{"formula": "Sc5Se6S2", "sg": "P21", "xc": "r2SCAN+rVV10", "crystallographic density D_x [g cm⁻³]": 4.12, "formation energy ΔE_cp relative to the most competing phases [meV/atom]": 95, "atomization energy per atom [eV per atom]": 5.21, "density of states at the Fermi level [per eV per atom]": 0.34}
{"formula": "trigonal Fe2Co3Ga", "sg": "P-3m1, #164", "xc": "r²SCAN", "formation energy ΔE_cp relative to the most competing phases [meV/atom]": 5}